Computed values

When nitrogen incorporated on the oxygen sublattice neighboring fluorine incorporated on the oxygen sublattice in c-indium(III) oxide (lowest-energy configuration for each charge state) is calculated with r2SCAN (remark: the pair may not be bound; not checked against measurements), the relaxation volume (charge +2, Fermi level at the valence band top) is 5.6 Å³, the relaxation volume (charge +2, Fermi level at the conduction band bottom) is 16.4 Å³, the slope of the formation energy with tensile biaxial strain in the (001) plane (charge +2, Fermi level at the valence band top, minimum over orientations) is -126 meV/%, the slope of the formation energy with tensile biaxial strain in the (001) plane (charge +2, Fermi level at the valence band top, maximum over orientations) is 62 meV/%, the slope of the formation energy with tensile strain under uniaxial stress along [110] (charge +2, Fermi level at the valence band top, minimum over orientations) is -65 meV/% and the slope of the formation energy with tensile strain under uniaxial stress along [110] (charge +2, Fermi level at the valence band top, maximum over orientations) is 51 meV/%. We ran r2SCAN-D4//ωB97X-D3(BJ) on the gas-phase dissociative electron attachment e⁻ + SiCl3(Me-amd) → SiCl2(Me-amd) + Cl⁻ (Me-amd: N,N'-dimethylacetamidinato) (remark: not checked against measurements) and found that its thermochemical threshold energy at 0 K is 0.89 eV. We ran r2SCAN+rVV10 on the etch step HBr(g) → Br (on 3 Ag) + H (on 3 Ag) (HBr breaking its H-Br bond) on bare Ag(111) (1.15 nm² cell) and found that its Bader charge of the reacting Br atom at the transition state is -0.35 e and its Bader charge of the reacting H atom at the transition state is 0.05 e. We ran scalar-relativistic PBE0 on an isolated neutral Ne–K atom pair (lowest-energy electronic solution found, vs. two non-interacting atoms) (remark: not checked against measurements) and found that its interaction energy (0.4 Å apart) is 911.1 eV, its interaction energy (0.45 Å apart) is 689.4 eV, its interaction energy (0.5 Å apart) is 515.5 eV, its interaction energy (0.6 Å apart) is 287.6 eV, its interaction energy (0.7 Å apart) is 168.5 eV and its interaction energy (0.8 Å apart) is 105.0 eV.